{"compound": "tetragonal scheelite VBiO4", "space_group": "I41/a, #88", "system": "Cd dopant on a vanadium site, 1 in 4", "method": "r²SCAN+rVV10", "net spin moment of the cell [μB]": 1, "largest spin moment on one atom [μB]": 0.237}
{"compound": "NiMg6O8", "space_group": "Fm-3m, #225", "system": "neutral interstitial Mg, 30-atom cell", "method": "r2SCAN meta-GGA", "net spin moment of the cell [μB]": 2, "largest spin moment on one atom [μB]": 0.909}
{"compound": "Zn6S5Se", "space_group": "Cm, #8", "system": "neutral H interstitial defect, 36-atom cell", "method": "vdW-DF2", "remark": "doubtful: the moment doesn't fit the electron count, so bands are partly filled on this k-mesh", "net spin moment of the cell [μB]": 0.889, "largest spin moment on one atom [μB]": 0.219}
{"compound": "Cs2Li2ZrSe4", "space_group": "C222", "system": "As substituting for Se, 1 in 16", "method": "GGA-PBEsol", "net spin moment of the cell [μB]": 1, "largest spin moment on one atom [μB]": 0.382}
{"compound": "TlMnSbI6", "space_group": "P312", "system": "neutral H interstitial, 27-atom cell", "method": "optB88-vdW", "net spin moment of the cell [μB]": 14, "largest spin moment on one atom [μB]": 4.552}
{"compound": "delafossite InAgO2", "system": "Ta dopant on an Ag site, 1 in 7", "method": "GGA-PBEsol", "net spin moment of the cell [μB]": 2}
{"compound": "CrZnScO4", "space_group": "Imma, #74", "system": "neutral Zn-on-Sc antisite, 28-atom cell", "method": "optB88-vdW", "remark": "doubtful", "net spin moment of the cell [μB]": 0.111, "largest spin moment on one atom [μB]": 2.535}
{"compound": "NbCa2N3", "space_group": "Cmc21, #36", "system": "neutral vacant Ca site, 36-atom cell", "method": "r2SCAN meta-GGA", "net spin moment of the cell [μB]": 2, "largest spin moment on one atom [μB]": 0.542}